Computed values

Formula & Space group & System & Method & Remark & Change in the non-4f part of the net moment [μB] \\
\hline
Dy$_2$Pd$_2$Pb & P4/mbm & neutral vacant lead site, Pb-rich & r²SCAN & ends as Pd on Pb's site, 4.8 Å from a vacancy of Pd & 0.0 \\
SmMgPt & P$\bar{6}$2m & neutral vacant samarium site, Sm-rich & r²SCAN & ends as Mg on Sm's site beside a vacancy of Mg & 0.0 \\
PrAgSn & P6$_3$mc & neutral vacant tin site, Sn-rich & r²SCAN & ends as Ag on Sn's site, 3.3 Å from a vacancy of Ag & 0.0 \\